Computed values

ordered In0.75Ga0.25N (Cm, monoclinic) by r2SCAN -> effective mass of holes in the b direction 0.58 m_e, hole mass 4° off the c-axis 1.7 m_e, hole effective mass m_h* at 4° from the (100) normal 2.2 m_e
Ba3Ge2B6O16 (P-1, triclinic) by r2SCAN -> hole effective mass at 28 degrees from the direction perpendicular to the ab plane 3.8 m_e, hole effective mass at 12° from the normal to the ac plane 12 m_e, hole effective mass at 19° from the a axis 28 m_e
Ga23O27N5 (P1, triclinic) by r2SCAN -> effective mass of holes in the b direction 0.36 m_e, hole effective mass m_h* at 4° from the (100) normal 17 m_e
Cs2GeS4 (C2/m, monoclinic) by r2SCAN+rVV10 -> effective mass of holes in the b direction 0.47 m_e, m_h* along a 2.9 m_e, effective mass of holes along c* 41 m_e
RbAgZrSeS2 (P21/m) by r2SCAN+rVV10 -> effective mass of holes in the b direction 0.34 m_e, [101] hole mass 1.1 m_e, hole effective mass along a direction 8° from [10−1] 17 m_e
C2H6F3NOSi (P21/c, monoclinic) by r2SCAN+rVV10 -> hole mass 16° off the c-axis 15 m_e, effective mass of holes in the b direction 33 m_e
rubidium lithium neptunium oxide (RbLiNpO3) (Cmcm, orthorhombic) by r2SCAN -> hole eff. mass (c direction) 8.4 m_e, m_h* along a 9.8 m_e
cadmium selenide (CdSe) (I4/m, tetragonal) by r2SCAN+rVV10 -> hole effective mass m_h* in the (001) plane 2.4 m_e, hole eff. mass (c direction) 0.26 m_e [experiment: CdSe (wurtzite, P63mc): hole mass = 0.45 m_e (in the basal plane, A valence band), hole mass = 1.1 m_e (along c, A valence band)]
Tb3O2(SeO3)2Cl (Pnma, orthorhombic) by r2SCAN -> m_h* along a 0.88 m_e, effective mass of holes in the b direction 33 m_e
samarium nickel manganese oxide (Sm2NiMnO6) (P21/c, monoclinic) by r2SCAN+U -> effective mass of holes along c* 1.1 m_e, effective mass of holes in the b direction 1.7 m_e, m_h* along a 1.8 m_e
calcium manganese oxide (CaMn2O4) (Cmcm, orthorhombic) by r2SCAN+U -> m_h* along a 0.36 m_e, effective mass of holes in the b direction 16 m_e
zirconium tin chloride (ZrSnCl6) (P-31c, trigonal) by r2SCAN+rVV10 -> hole effective mass m_h* in the (001) plane 4.0 m_e, hole eff. mass (c direction) 3.0 m_e
strontium zirconium selenide (SrZrSe3) (Pnma, orthorhombic) by r2SCAN+rVV10 -> m_h* along a 0.29 m_e, effective mass of holes in the b direction 0.42 m_e, hole eff. mass (c direction) 1.3 m_e
NASICON-type NaSn2(PO4)3 (R-3c, rhombohedral) by r2SCAN -> hole effective mass m_h* in the (001) plane 1.5 m_e, hole eff. mass (c direction) 6.7 m_e
C6H12N2O5S (P-1) by r2SCAN+rVV10 -> hole effective mass along a direction 5° from [110] 18 m_e
francium silver nickel fluoride (Fr2AgNiF6) (I4/mmm, tetragonal) by r2SCAN+U -> hole effective mass m_h* in the (001) plane 3.4 m_e, hole eff. mass (c direction) 0.82 m_e
NaScVCl6 (P-31c) by r2SCAN+U -> hole effective mass m_h* in the (001) plane 23 m_e, hole eff. mass (c direction) 20 m_e
LiWMoO3(PO4)2 (Cm, monoclinic) by r2SCAN+U -> effective mass of holes in the b direction 1.2 m_e, hole effective mass m_h* at 5° from the (100) normal 16 m_e
RbLaTeSe (R3m, rhombohedral) by r2SCAN+rVV10 -> hole effective mass m_h* in the (001) plane 0.71 m_e, hole eff. mass (c direction) 3.9 m_e
Li2InBr3 (P-4m2) by r2SCAN+rVV10 -> hole effective mass m_h* in the (001) plane 1.4 m_e, hole eff. mass (c direction) 6.4 m_e
sodium americium oxide (Na6AmO6) (R-3, rhombohedral) by r2SCAN -> hole effective mass m_h* in the (001) plane 24 m_e, hole eff. mass (c direction) 28 m_e
KCrP2Se2S5 (C2, monoclinic) by r2SCAN+rVV10 -> hole effective mass along a direction 7° from [101] 1.9 m_e, hole mass 22° off the c-axis 2.4 m_e, effective mass of holes in the b direction 31 m_e
sodium indium arsenide (Na3InAs2) (P21/c, monoclinic) by r2SCAN -> effective mass of holes in the b direction 0.27 m_e, hole effective mass at 19° from the a axis 1.1 m_e, hole effective mass at 19 degrees from the direction perpendicular to the ab plane 2.2 m_e
SrMnSeO6 (P312, trigonal) by r2SCAN+U -> hole effective mass m_h* in the (001) plane 17 m_e, hole eff. mass (c direction) 18 m_e